Computed values

Sc6Ni5(001) surface [Immm, orthorhombic], Sc2Ni termination above Ni
functional: r2SCAN
work function φ: 3.55 eV

Ti3Ta3Si4(011) surface [Amm2, orthorhombic], Si termination above Ti, Ti, Si, Ta, Si and Ta
functional: r2SCAN
work function φ: 4.34 eV